Calculated properties

the gas-phase dissociative electron attachment e⁻ + SiMe2(OEt)2 → SiMe2(OEt)⁻ + OEt was studied in CCSD(T)//ωB97X-D3(BJ) (remark: not checked against measurements; a structure keeps a stray imaginary mode), where its thermochemical threshold energy at 0 K equals 4.25 eV.
Within r2SCAN + T-matrix, a P atom occupying an O lattice site (PO) in bixbyite In$_{2}$O$_{3}$ (q = +3, off-site relaxation to a geometry resembling P_i + neighboring vacancy) (remark: not checked against measurements; the defect's scattering is probably a little low; a charged defect's resonance can depend on the cell's size) is found to have a lowest resonant phonon-scattering frequency (sharp or broad, from the scattering phase shifts) of 1.8 THz.
The reaction O-H* + Si2Cl6 → O-Si(SiCl3)Cl2* + HCl (first ligand exchange; SiCl3 = trichlorosilyl) on hydroxylated α-Al2O3(0001), with 5.1 terminal OH and 5.1 bridging OH per nm² (1.37 nm² cell) was studied in HSE06-D3(BJ)//r2SCAN+rVV10 (remark: not checked against measurements), where its adsorption energy before reaction (negative if bound) equals -0.68 eV, its reaction energy (from the separated reactants to the separated products) equals -0.96 eV, its reaction energy (from the separated reactants to the separated products, at the best site found) equals -1.04 eV, its reaction energy (from the separated reactants to the adsorbed products, before desorption) equals -1.22 eV and its desorption energy of the gaseous product equals 0.26 eV.
Within r2SCAN+rVV10, the reaction La-O + H2O → La-OH + H-O of one molecule with one La-O bond in amorphous La2Hf2O7 (lowest found in a search over such bonds) (remark: this method missed its lab check on reaction energies; a learned potential made the glass; the search is unsure in glasses with a metal; the attacked bond doesn't fully break; the energy may include a settling of the glass) is found to have a reaction energy (from the free gas and the empty glass, negative if favourable) of -1.83 eV.
the reaction HI* → H* + I* on Mo(110) precovered with 2.3 acac per nm² (1.75 nm² cell, acac: acetylacetonate) was studied in rev-vdW-DF2 (remark: this method missed its lab check on clean surfaces' barriers; the layer has a lower arrangement that the search missed; the saddle is mainly another motion than the bond's breaking), where its activation barrier from the adsorbed reactant equals 0.43 eV.
HfS2 (P-3m1) with V on 2.08% of the Hf sites (3.1×10²⁰ cm⁻³) (bulk layered crystal, periodic array of neutral dopants, at the undoped r2SCAN+rVV10 lattice, no spin-orbit coupling) was studied in r2SCAN on r2SCAN+rVV10 geometries (remark: not checked against measurements), where its theoretical mean energy of the minority-spin impurity band in the gap (above the valence band edge) equals 1.23 eV, its theoretical bottom of the minority-spin impurity band in the gap (above the valence band edge) equals 1.17 eV, its theoretical top of the minority-spin impurity band in the gap (above the valence band edge) equals 1.29 eV, its filling of the minority-spin impurity band in the gap equals 0.0 %, its share on V of the minority-spin impurity band in the gap equals 74 % and its share on V's neighbors of the minority-spin impurity band in the gap equals 9 %.
Within transition-state theory on RPBE//r2SCAN+rVV10, the etch step (*O)2SiF2 + CF2(g) → (*O)SiF2-CF2-*O (CF2 inserting into the Si-O back bond; once the site has reacted with 1 HF) on amorphous SiO$_{2}$ surface with 4.1 fluorine atoms per square nanometer (site starting with two Si–F bonds (1.56, 1.57 Å) and two Si–O bonds (1.60, 1.60 Å) on one Si, rupture of the 1.60 Å bond, 1.45 nm² per cell) (remark: r2SCAN+rVV10 missed its lab check on barriers; one patch of a glass that a learned potential made; one site of one small amorphous model; the surface is metastable, as it has a lower form) is found to have a log10 of the rate of crossing the barrier in s⁻¹ (from the gas at 1 Torr, per free site, 25 °C) of -15.4, a log10 of the rate of crossing the barrier in s⁻¹ (from the gas at 1 Torr, per free site, 250 °C) of -8.4 and a log10 of the rate of crossing the barrier in s⁻¹ (from the gas at 1 Torr, per free site, 600 °C) of -4.6.
the reaction SiCl4* → SiCl3* + Cl* on Si-terminated CoSi2(111) precovered with 3.4 acac per nm² (1.49 nm² cell, acac: acetylacetonate) was studied in harmonic transition-state theory on r2SCAN+rVV10//rev-vdW-DF2 (remark: the same calculation in rev-vdW-DF2 missed its lab check on clean surfaces' barriers; the layer has a lower arrangement that the search missed; the barrier may be too high, as the path starts above the reactants' lowest state; the surface itself rearranges; counts from the reactant's rearranged layer; the top may be too high, as its layer is in a higher form than the reactant's; the barrier may be too low, as DFT didn't follow the whole path; may be too fast, as any rise to the separated fragments isn't counted), where its log10 of the reaction probability per collision from the gas (300 °C, if the layer doesn't block it) equals -19.8.
Within r2SCAN+rVV10 on rescaled rev-vdW-DF2 geometries, F diffusion away from the bulk at the Si-terminated NiSi$_{2}$(111) surface (3 F adatoms per cell (5.9 nm⁻²), the most weakly bound one resurfacing from its preferred site at most 2.58 Å deep to its preferred surface site while the rest remain adsorbed) (remark: not checked against measurements; a whole plane shifted sideways, so it may depend on the slab's size; the saddle leads to a state with another adatom moved) is found to have an overall barrier (without zero-point energy) of 1.11 eV.
Within harmonic transition-state theory on RPBE//rev-vdW-DF2, the reaction Rh(MeCp)* + O* → Rh(cyclo[C(CH2)CHCHCHCH])* + OH* on Rh(100) (remark: a ligand is bound by another atom than usual; an adsorbate's ring lies on the surface, and has nearly left its metal; the barrier may be far too high, as the path may not begin at the reactant's lowest pose) is found to have a log10 of the forward rate constant in s⁻¹ (200 °C, per site at unit coverages) of 3.2, a log10 of the forward rate constant in s⁻¹ (300 °C, per site at unit coverages) of 4.8 and a log10 of the forward rate constant in s⁻¹ (400 °C, per site at unit coverages) of 6.0.
Within RPBE, Co (space group P63/mmc) (under a constant hydrostatic tension of 2 GPa, in shear on (0001) along [1-100], other stresses relaxed, stress and strain counted from the hydrostatic state) (remark: not checked against measurements) is found to have an ideal shear strength (first peak of the true stress) of 5.17 GPa and an engineering shear strain at the peak stress of 8.8 %.
Within r²SCAN, Pt at the (11$\bar{2}$1)[1$\bar{1}$00] symmetric tilt grain boundary of hcp Ru (area per solute atom of 0.84 nm²) (remark: this method missed its lab check) is found to have a segregation energy from a substitutional site in bulk Ru (negative if bound) (most stable site) of -0.15 eV.
An In atom (bonded to 4 O; 3.08 Å from the defect) at an O vacancy (charge 0; the missing O was bonded to 2 In and 1 Ga; nearest metals In at 1.6 Å, Ga at 1.7 Å, In at 2.2 Å, In at 3.1 Å and Zn at 3.5 Å) in amorphous InGaZnO_x (In/Ga/Zn molar ratio 3/1/1) was studied in HSE06 on r2SCAN geometries (remark: such values missed their lab check, which had only other elements; a learned potential made the glass), where its quadrupole coupling C_Q of ¹¹⁵In equals 217 MHz.
Within r²SCAN, AlAs (space group F-43m) (in shear on (001) along [110], other stresses relaxed) (remark: on a k-mesh that may miss the band edges) is found to have a theoretical band gap (at 38.5% shear strain) of 0.00 eV.
Within r2SCAN+rVV10, the etch step (*Sb)2(*SbH)GaCl → the surface without it + GaCl(g) (GaCl leaving; once the site has reacted with 1 HCl) on clean GaSb(110) (1.58 nm² slab cell) (remark: not checked against measurements; it's only for a move to another site; the saddle may be that of another motion) is found to have an activation barrier of 1.95 eV, a reverse barrier (from the adsorbed products) of 0.88 eV and an overall barrier (largest rise from any state to a later one, desorption included) of 2.18 eV.
Within r²SCAN, an In atom (bonded to 6 O at 2.10 to 2.34 Å) in amorphous In-Zn-O with In:Zn = 1:2 (quenched sample no. 5, free of defects) (remark: such values missed their lab check, which had only other elements; a learned potential made the glass) is found to have a quadrupole coupling C_Q of ¹¹⁵In of 188 MHz and a field-gradient asymmetry η of 0.32.